* aqueous etch step in which water, assisted by HF, cleaves the Si-Si bond of the Si cluster model Si(SiH3)F2-SiH3, extra explicit waters: 3, etchant: 1 M, mechanism: associative: DLPNO-CCSD(T)/CBS//B3LYP-D4 plus ωB97M-V/SMD solvation (remark: this method missed its lab check) Δ‡G at 25 °C (greatest increase from the reactants or any preceding local minimum) 111.1 kJ/mol, log10 of the pseudo-first-order Eyring rate constant per bond in s⁻¹ at 25 °C and 1 mol/L etchant -6.7
* gaseous BCl2(NH2), name: aminodichloroborane: B2GP-PLYP-D3(BJ)//ωB97X-D3(BJ) (remark: not checked against measurements; the ion is at best metastable; a dipole-bound anion wouldn't show in this basis) adiabatic electron affinity -0.70 eV
* isolated neutral Xe–Hg diatomic system, lowest state found, E(AB) − E(A) − E(B): scalar-relativistic PBE0 (remark: not checked against measurements) E_int at R = 1.5 Å 48.00 eV, E_int at R = 1.6 Å 33.32 eV, E_int at R = 1.8 Å 16.58 eV, E_int at R = 2 Å 8.598 eV, E_int at R = 2.2 Å 4.631 eV, E_int at R = 2.4 Å 2.561 eV
* Gd,F-codoped polar orthorhombic Hf0.5Zr0.5O2 (Pca2₁) with Gd on 3.12% of cation sites and F on 1.56% of anion sites, 0 GPa, one Zr16Hf15GdO63F quasirandom supercell, lowest of the unconstrained ferroelectric switching paths found, 32 formula units: LDA (remark: not checked against measurements) switching barrier Eb 54.0 meV per formula unit
* In in place of one Ir atom in the top plane of the Ir(100) surface: r2SCAN+rVV10 on rescaled rev-vdW-DF2 geometries (remark: the same calculation in rev-vdW-DF2 missed its lab check on pure metals; the real surface reconstructs, unlike this one) formation energy of substitutional In at the Ir site relative to InH3(g) − 3/2 H2(g) and Ir(s) -3.80 eV, segregation energy E_seg with respect to the same type of site at a depth of 3.8 Å (negative if this site is favoured) -2.17 eV
* isolated neutral Pd–Tl diatomic system, head-on impact, CM-frame energies, lowest electronic state obtained: scalar-relativistic CCSD(T) (remark: not checked against measurements; lacks spin-orbit coupling, which matters here) minimum approach distance at an energy of 1 eV 2.022 Å, minimum approach distance at an energy of 3 eV 1.926 Å, minimum approach distance at an energy of 10 eV 1.751 Å, minimum approach distance at an energy of 30 eV 1.537 Å, minimum approach distance at an energy of 100 eV 1.265 Å, minimum approach distance at an energy of 300 eV 1.008 Å
* bare Cu(111), reaction [C4H9S]* + Hf(NMe2)4 → NMe2* + [C4H9S]Hf(NMe2)3 (Hf(NMe2)4 = tetrakis(dimethylamido)hafnium) at a full inhibitor layer of butanethiol (bound by BuSH → C4H9S* + ½ H2; 6.1 per nm²), 1.48 nm² cell, gas at 10 Pa: transition-state theory on r2SCAN+rVV10 (remark: not checked against measurements; a surface atom is drawn up, over an unknown barrier; an inhibitor lifts off the surface, over an unknown barrier; from a constrained structure, not a true saddle; includes a rearrangement of the surface; the final products' energy is unknown; the top may be a constrained point on the way into the layer; with estimated vibrations) log10 of net reaction events per site per second at 150 °C, disregarding competing reactions -42.2, log10 of net reaction events per site per second at 250 °C, disregarding competing reactions -35.2, log10 of net reaction events per site per second at 350 °C, disregarding competing reactions -30.4
* bare Mo(110), C atom (bonded to 3 H and N; one of 8 alike) of intact adsorbed Ti(NMe2)4, coverage 0.89 per nm²: r2SCAN ΔSCF on r2SCAN+rVV10 geometries (remark: not checked against measurements) initial-state part of the C 1s shift (relative to C bonded to 3 H and N in gaseous Ti(NMe2)4, after adding the adsorbate-free surface's work function) 1.64 eV
* α-quartz SiO2 (P3221), N on O's site next to Sn on Si's site, charge 0, C1 symmetry: PBEsol at r2SCAN's lattice bond length r(N–Si) in the defect centre 1.724 Å
* an isolated pair of neutral Cr and Ba atoms, lowest electronic state found, relative to the separate atoms: scalar-relativistic ωB97M-V (remark: not checked against measurements) E_int at R = 2.2 Å 1.485 eV, E_int at R = 2.4 Å 0.831 eV, E_int at R = 2.6 Å 0.171 eV, E_int at R = 2.8 Å -0.258 eV
* Nb in place of Ga at the 180° domain wall on (21-30) in wurtzite GaN, an IDB* with a kink every 2½ cells, whose step moves those kinks, charge +2, one defect per 87 Å² of wall: LDA on r2SCAN+rVV10 geometries (remark: not checked against measurements) energy barrier for moving the defect-free domain wall over the same wall area 1.146 eV
* clean tungsten (110) surface, reaction [C2H3O2]* + Mo(cht)(CO)3 → [C2H3O2]Mo(cht)(CO)2* + CO (Mo(cht)(CO)3 = tricarbonyl(cycloheptatriene)molybdenum) at a full inhibitor layer of acetic acid (bound by AcOH → C2H3O2* + ½ H2; 7.4 per nm²), less one molecule per cell,, in-plane cell area 1.48 nm², pressure of the gas 10 Pa: transition-state theory on r2SCAN+rVV10 (remark: not checked against measurements; a lower path may exist; from a constrained structure, not a true saddle; with estimated vibrations) log10(A / s⁻¹) for the reaction from the adsorbed state at 250 °C 9.4, log10(k/s⁻¹) from the adsorbed state at 250 °C -10.3
* bare monoclinic HfO2(001), ordered monolayer of the sulfonic acid C4H10O3S (R-SO3H → RSO3* + H*, R = butyl, H* on a surface anion), 3.79 molecules per nm², 1 per cell: BEEF-vdW on rev-vdW-DF2 geometries (remark: not checked against measurements) reaction energy per molecule relative to the uncoated surface and gas-phase molecules (negative = favorable) -2.39 eV
* c-Si, point defect Re_Si, charge +1, spin 1, about Td symmetry, nucleus: Re with 4 Si at 2.41 Å, part of the defect and with the most spin: DD-PBE0 on HSE06 geometries (remark: transition-metal guests' couplings missed their lab check; the orbital term is left out, and may be large) isotropic ¹⁸⁷Re hyperfine coupling a -62.2 MHz, axial ¹⁸⁷Re hyperfine coupling b (A∥ = a + 2b) 0.00 MHz
* amorphous In-Ga-Zn-O (In:Ga:Zn = 5:1:6), O atom (bonded to 1 In and 3 Zn at 1.92 to 2.18 Å), quenched structure 2, no defects: r²SCAN (remark: such values missed their lab check; a learned potential made the glass) oxygen-17 quadrupolar coupling C_Q -2.28 MHz, electric field gradient asymmetry parameter 0.52
* bare (100) face of TiN, reaction [C6H5S]* + Ru(EtCp)2 → EtCp* + [C6H5S]Ru(EtCp) (Ru(EtCp)2 = bis(ethylcyclopentadienyl)ruthenium) at a full inhibitor layer of benzenethiol (bound by PhSH → C6H5S* + ½ H2; 2.8 per nm²), in-plane cell area 1.78 nm², pressure of the gas 10 Pa: transition-state theory on optB88-vdW//r2SCAN+rVV10 (remark: not checked against measurements; from a constrained structure, not a true saddle; the constraint may raise the top; the products lie above the transition state; with estimated vibrations) Arrhenius activation energy of the reaction from the adsorbed state at 250 °C 2.57 eV, log10(k/s⁻¹) from the adsorbed state at 250 °C -11.2, log10 of the reactive sticking probability at 250 °C -25.7
* monolayer MoS2 capped with amorphous SiO2, S atom (bonded to 3 Mo at 2.39 Å; 2.8 Å from the defect's centre; 1.5 Å into the monolayer MoS2 from the interface) at an O dangling bond (backed by one Si) (charge -1; 0.7 Å into the amorphous SiO2 from the interface) in a stack: r2SCAN ΔSCF on HSE06+D3(BJ) geometries (remark: atoms' shifts narrowly missed their lab check; one small model of the interface) EB(S 2p, with defect) − EB(S 2p, same atom without defect) -0.63 eV
* the reaction TiBr4(g) + 4 SiH2I2(g) → TiSi2(s) + 2 SiI2(g) + 4 HBr(g) + 4 HI(g): r2SCAN+rVV10//rev-vdW-DF2 (remark: this method missed its lab check, putting depositions too far uphill) reaction energy without zero-point or thermal corrections 9.12 eV, reaction free energy ΔG(T = 200 °C, pi = 1 bar for each gas) 5.70 eV, reaction free energy ΔG(T = 300 °C, pi = 1 bar for each gas) 5.06 eV, reaction free energy ΔG(T = 400 °C, pi = 1 bar for each gas) 4.42 eV
* amorphous InGaZnO4 of low density (4.75 g/cm³), O atom (bonded to 2 In and 2 Zn; 3.62 Å from the defect) at interstitial H (charge -1; as a hydroxyl; nearest metals Zn at 2.6 Å, In at 2.8 Å, In at 2.8 Å, Zn at 2.9 Å and Zn at 3.1 Å): HSE06 on r2SCAN geometries (remark: such values missed their lab check; a learned potential made the glass; it may ionize in a larger cell; metals trap two of the electrons, and in HSE06 such forms are almost never as stable as charge +1) oxygen-17 quadrupolar coupling C_Q 3.74 MHz
* elementary step cyclo[C(C(C)(CH3))CCC(CH)CHCH]* + O* -> cyclo[C(C(C)(CH3))CCC(C)CHCH]* + OH* on the Ru(0001) surface: r2SCAN+rVV10//rev-vdW-DF2 (remark: the same calculation in rev-vdW-DF2 missed its lab check) ΔE‡ from the separately adsorbed reactants 1.84 eV
* single W adatom on Ta(110) with Al in a quarter of its top layer: transition-state theory on r2SCAN+rVV10 (remark: not checked against measurements; the added element's arrangement is assumed) hop frequency per pathway in the easiest direction at 25 °C 1.6e-13 s⁻¹, hop frequency per pathway in the easiest direction at 100 °C 2e-08 s⁻¹, hop frequency per pathway in the easiest direction at 250 °C 0.013 s⁻¹, hop frequency per pathway in the easiest direction at 400 °C 22 s⁻¹
* cleavage of the Ru(C4H6)(CO)2–CO bond in gas-phase Ru(C4H6)(CO)3, ligand: butadiene: r2SCAN-D4//ωB97X-D3(BJ) (remark: not checked against measurements) D_0 1.87 eV
* AlCpCl adsorbed on Al-terminated θ-CuAl2(001): RPBE//rev-vdW-DF2 (remark: the same calculation in rev-vdW-DF2 missed its lab check) formation energy relative to Al(s), CH4(g), HCl(g) and H2(g) 5.01 eV
* tetragonal (P42/nmc) ZrO2 with Gd on 6.25% of the cation sites and compensating vacancies on 1.56% of the O sites, clamped to the polar phase's (111) plane at +2% biaxial strain, in its own lowest orientation, one quasi-random Zr30Gd2O63 cell: HSE06 on r2SCAN+rVV10 geometries (remark: the same calculation in r2SCAN+rVV10 missed its lab check; the tetragonal cell is distorted, and is tetragonal only on average) relative energy (polar Pca2_1 film = 0) -2.5 meV per formula unit
* gas-phase reaction Al(CH3)3 + HCl → Al(CH3)2Cl + CH4: transition-state theory with Eckart tunneling on r2SCAN-D4//ωB97X-D3(BJ) (remark: the same calculation in ωB97M-V missed its lab check on rates; overstated, as the saddle lies below the reactants) log10 k at 100 °C (high-pressure limit, k in cm³ molecule⁻¹ s⁻¹) -10.5, log10 k at 200 °C (high-pressure limit, k in cm³ molecule⁻¹ s⁻¹) -10.9, log10 k at 300 °C (high-pressure limit, k in cm³ molecule⁻¹ s⁻¹) -11.2, log10 k at 400 °C (high-pressure limit, k in cm³ molecule⁻¹ s⁻¹) -11.4
* Ga2O3 (amorphous), Ga atom (neighbours O at 1.80, 1.86, 1.87 and 1.87 Å; nearest metal Ga at 2.99 Å; 2.43 Å from the defect) at interstitial H (charge +1; as a hydroxyl; nearest metals Ga at 2.4 Å, Ga at 2.4 Å, Ga at 2.7 Å, Ga at 2.7 Å and Ga at 2.7 Å): LAK on r2SCAN geometries (remark: such values missed their lab check; a learned potential made the glass) C_Q (e²qQ/h) of ⁷¹Ga 13.4 MHz, electric field gradient asymmetry parameter 0.41
* one Mo atom on a substrate-free 1H-TaS2 single layer with an isolated S vacancy in the upper atomic plane of S, at the lowest-energy site: rev-vdW-DF2 atom height above the monolayer mid-plane 1.36 Å, net Bader charge of Mo 0.60 e, Hirshfeld moment on Mo 0.00 μ_B, total spin moment of the cell 0 μ_B, shortest Mo–S distance d_min 2.37 Å, shortest Mo–Ta distance d_min 2.57 Å
* CH2CCHCCH on Al-terminated RuAl(100): detailed balance with unit sticking on r2SCAN+rVV10//rev-vdW-DF2 (remark: the same calculation in rev-vdW-DF2 missed its lab check on binding energies) log10(k_des/s⁻¹) at 200 °C -14.3, log10(k_des/s⁻¹) at 300 °C -8.3, log10(k_des/s⁻¹) at 400 °C -4.1
* amorphous In-Ga-Zn-O (In:Ga:Zn = 3:1:2), O atom (bonded to 3 In and 1 Zn at 2.00 to 2.33 Å), quenched structure 3, no defects: r2SCAN with semicore states (remark: such values missed their lab check; a learned potential made the glass) oxygen-17 quadrupolar coupling C_Q -2.09 MHz
* As dangling-bond centre with one As, one Ga and one In neighbour near the interface of Al2O3 and As-terminated In0.5Ga0.5As(001), 1.4 Å into the In0.5Ga0.5As from interface 2, the lower As-terminated (001) face of In0.5Ga0.5As against Al2O3, total charge 0, reaction: among the atoms of As• + HCl, a step that breaks As-H and forms As-H: LC-ωPBE (remark: one path at one site in one model; the dangling bond's spin starts on another atom; not checked against measurements) energy change from the isolated neutral dangling bond and gaseous HCl to the initial state -1.05 eV, ΔEFS vs. DB⁰ + HCl(g) -1.06 eV, ΔE(∞), reactants and products each at infinite separation 1.94 eV
* amorphous In-Ga-Zn-O (In:Ga:Zn = 2:1:2), In atom (bonded to 5 O; 3.84 Å from the defect) at an O vacancy holding two H (charge +2; as one H on metal and a hydroxyl; the missing O was bonded to 2 In and 2 Zn; nearest metals In at 2.2 Å, In at 2.6 Å, Zn at 2.7 Å, Zn at 3.0 Å and In at 3.8 Å): r²SCAN (remark: such values missed their lab check, which had only other elements; a learned potential made the glass; the structure isn't a minimum in HSE06) C_Q(¹¹⁵In) 116 MHz, electric field gradient asymmetry parameter 0.61
* clean (111) surface of platinum, one impact of a neutral 6.8 eV Xe atom, polar angle of incidence 45°, impact parameters of 1.69 Å and 0.41 Å with respect to two first-layer Pt atoms, surface temperature 0 K: r2SCAN molecular dynamics (remark: one trajectory, not a mean) final kinetic energy Ek of the atoms left behind after a 415 fs simulation 0.81 eV, potential energy change at the end of the simulation (415 fs) 0.90 eV, cumulative energy removed by heat-bath damping at the end of the run (t = 415 fs) 0.47 eV